Compound  Symmetry  Functional  Plasma frequency [eV]  Rms Fermi velocity [×10⁵ m/s]  Resistivity times mean free path [×10⁻¹⁶ Ω m²]  Lowest plasma frequency [eV]  Highest plasma frequency [eV]  Resistivity times mean free path along best axis [×10⁻¹⁶ Ω m²]
Sr2Ir3CuSb4  P-4m2  DFT-r2SCAN  4.11  5.62  16.9  2.61  4.68  13.1
Sr4AlSi3  Pmm2  DFT-r2SCAN  2.14  4.48  51.6  0.39  2.77  28.7